Simulation summary

formula & system & theory & remark & Sn 3d5/2 core-level binding energy (CLBE, from the surface's pre-adsorption vacuum level, aligned to one measured peak) [eV] \\
\hline
Al$_{2}$O$_{3}$(0001) (α phase, clean surface) & Sn atom (bonded to 3 Cl, and to 2 O of the surface) of intact adsorbed SnCl4, coverage 0.73 per nm² & HSE06 ΔSCF on r2SCAN+rVV10 geometries & its lab check passed, but had no case like this; partly dissociated, with a bond stretched by over 18%; its calibration, in a metal, may not carry over; at best metastable, as a reacted form is lower; less sure, as electrons probably drifted into a level that the hole pulls down & 492.90 \\